trigonal LiInP2Se6 (space group P-31c, No. 163) | HSEsol | theoretical E_g^dir: 2.26 eV | density ρ: 4.53 g/cc | formation energy with respect to competing phases: -36 meV per atom
Li4Sr3Ge2N6 (space group C2/m) | HSE06 | theoretical E_g^dir: 3.35 eV
rhombohedral bismuth ferrite (space group R3c, No. 161) | HSE06 | theoretical E_g^dir: 3.57 eV | density ρ: 8.27 g/cc [experiment: density = 8.4 g/cm³]
rhombohedral potassium iodate (KIO3) (space group R3m, No. 160) | r2SCAN | theoretical E_g^dir: 4.87 eV [experiment: KIO3 (P1): optical gap = 4.02 eV (single crystal, 298 K, optical absorption edge)]